We ran HSE06+BSE on a sheet of TlOCl (space group Pmmn) (thickness 1 layer) and found that its electron–hole binding energy of the lowest direct excitonic state is 0.957 eV and its E_opt (first bright exciton) is 1.623 eV.
When a sheet of H3CdSI3 (space group P1) (1 layer) is calculated with HSE06+BSE, the electron–hole binding energy of the lowest direct excitonic state is 1.542 eV and the E_opt (first bright exciton) is 2.347 eV.
We ran HSE06+BSE on Rb3ScF6 (space group Fm-3m) and found that its electron–hole binding energy of the lowest direct excitonic state is 2.351 eV, its E_opt (first bright exciton) is 6.082 eV and its 589 nm refractive index with excitonic contributions included is 1.524.
When Cs2MgBr4 (space group I4/mmm) is calculated with HSE06+BSE, the electron–hole binding energy of the lowest direct excitonic state is 0.784 eV, the E_opt (first bright exciton) is 4.321 eV and the 589 nm refractive index with excitonic contributions included is 1.906.
We ran HSE06+BSE on a sheet of InAlSe3 (space group R3m) (thickness 1 layer) and found that its electron–hole binding energy of the lowest direct excitonic state is 0.476 eV.
When a sheet of ScSeCl (space group Pmmn) (thickness 1 layer) is calculated with G0W0+BSE, the electron–hole binding energy of the lowest direct excitonic state is 0.792 eV.
We ran HSE06+BSE on KI2 (space group C2/m) and found that its electron–hole binding energy of the lowest direct excitonic state is 2.075 eV.
We ran HSE06+BSE on a (010) slab of LaCuO3 (space group Pbcm) (6.3 Å slab) (remark: doubtful) and found that its electron–hole binding energy of the lowest direct excitonic state is 1.469 eV and its E_opt (first bright exciton) is 1.329 eV.
When the (010) surface of CaZrO3 (space group Cmcm) (5.2 Å film) is calculated with HSE06+BSE, the electron–hole binding energy of the lowest direct excitonic state is 1.342 eV.
When scheelite-type LuVO4 (space group I41/a) is calculated with HSE06+BSE (remark: doubtful), the electron–hole binding energy of the lowest direct excitonic state is 1.055 eV, the E_opt (first bright exciton) is 3.656 eV and the 589 nm refractive index with excitonic contributions included is 2.269.
We ran HSE06+BSE on a sheet of gamma-PdCl2 (space group P21/c) (1 layer) and found that its electron–hole binding energy of the lowest direct excitonic state is 1.862 eV and its E_opt (first bright exciton) is 1.828 eV.
When a sheet of CdBr2 (space group R-3m) (thickness of 2 layers) is calculated with HSE06+BSE, the electron–hole binding energy of the lowest direct excitonic state is 0.822 eV and the E_opt (first bright exciton) is 3.807 eV.
We ran G0W0+BSE on a sheet of Ge2O3 (space group R-3) (thickness 1 layer) and found that its electron–hole binding energy of the lowest direct excitonic state is 1.529 eV and its E_opt (first bright exciton) is 4.921 eV.
We ran HSE06+BSE on ScAsO3 (space group R3m) and found that its electron–hole binding energy of the lowest direct excitonic state is 0.725 eV, its E_opt (first bright exciton) is 5.036 eV and its 589 nm refractive index with excitonic contributions included is 2.064.
We ran HSE06+BSE on a sheet of MgAl2Se4 (space group R-3m) (thickness 1 layer) and found that its electron–hole binding energy of the lowest direct excitonic state is 0.499 eV and its E_opt (first bright exciton) is 1.817 eV.
We ran HSE06+BSE on the (100) surface of BaAl2S4 (space group P4/nbm) (3.8 Å film) and found that its electron–hole binding energy of the lowest direct excitonic state is 1.600 eV and its E_opt (first bright exciton) is 2.960 eV.